Calculated properties

formula	system	method	remark	energy of the transition state relative to the gas-phase reactant [eV]
the reaction N2H4* → 2 NH2* on Mo(110) precovered with 1.7 C6H6 per nm²	1.75 nm² cell	rev-vdW-DF2	this method missed its lab check on clean surfaces' barriers; any barrier to entering the layer is left out	-1.17